Formula & Case & Functional & Remark & Result \\
\hline
reaction of adsorbed Ti(CH3)I3 with adsorbed H to give adsorbed TiI3 and adsorbed CH4 on Al-terminated γ-TiAl(110) & - & harmonic transition-state theory on RPBE//rev-vdW-DF2 & - & log₁₀(k1/s⁻¹), forward step, per site with θ = 1 for each adsorbed reactant, T = 200 °C -2.6; log₁₀(k1/s⁻¹), forward step, per site with θ = 1 for each adsorbed reactant, T = 300 °C 0.2; log₁₀(k1/s⁻¹), forward step, per site with θ = 1 for each adsorbed reactant, T = 400 °C 2.2; log10 of the reverse rate constant in s⁻¹ at 300 °C, per site at unit coverages -6.1 \\
CH3C(CH)C(CH2)(CH3)O/Ru(0001) adsorption system & - & optB88-vdW//rev-vdW-DF2 & the same calculation in rev-vdW-DF2 missed its lab check & formation energy w.r.t. CH4(g) + H2O(g) + H2(g) 4.38 eV \\
breakup of surface-bound SiF3I into surface-bound SiF3 and I fragments on (021)-oriented, Si-terminated C49 TiSi2 (crystal axes chosen so that a < c < b) & - & r2SCAN+rVV10//rev-vdW-DF2 & not checked against measurements & ΔE_rxn (species adsorbed separately) -1.54 eV \\
the gas-phase reaction [GaCl2I]2 → 2 GaCl2I & - & ωB97M(2)//PBE0-D3(BJ) & - & ΔH_diss at 298 K 92.3 kJ/mol \\
gaseous SnEtCl2 & name: dichloro(ethyl)tin & B2GP-PLYP-D3(BJ)//ωB97X-D3(BJ) & not checked against measurements & vertical ionization potential 8.50 eV; IP_ad 7.65 eV; EA (vertical) 2.42 eV; electron affinity (adiabatic) 3.06 eV; E(neutral) − E(anion) at the anion's equilibrium geometry 3.43 eV \\
amorphous Si3N4 film surface with NH2 and NH site densities of 4.3 and 4.3 nm⁻², respectively & reaction [CH3O3S]* + Mo(CO)6 → [CH3O3S]Mo(CO)5* + CO at a full inhibitor layer of methanesulfonic acid (bound by MeSO3H + NH2* → CH3SO3* + NH3; 3.4 per nm²), 1.16 nm² cell & optB88-vdW//r2SCAN+rVV10 & not checked against measurements; its edge-sharing tetrahedra may be unusually reactive; one patch of a glass that a learned potential made; the slab has a lower form & transition-state level, with the zero of energy at the separated reactants 0.49 eV; activation barrier relative to the adsorbed state 1.28 eV; reaction energy with the products still adsorbed, referenced to the separated reactants 0.32 eV; ΔE_rxn (separated reactants → separated products) 0.32 eV \\
isolated neutral Al–Zn atom pair & lowest electronic state found, spin-unrestricted & scalar-relativistic r2SCAN & - & expectation value of S² at a separation of 1.8 Å 0.76; expectation value of S² at a separation of 2 Å 0.76; expectation value of S² at a separation of 2.2 Å 0.76; expectation value of S² at a separation of 2.4 Å 0.76 \\
gas-phase dissociative electron attachment e⁻ + RhCp(PF3) → RhCp + PF3⁻ & - & B2GP-PLYP-D3(BJ)//ωB97X-D3(BJ) & not checked against measurements; a ground state's spin is unsure & reaction threshold energy from thermochemistry at 0 K 2.64 eV \\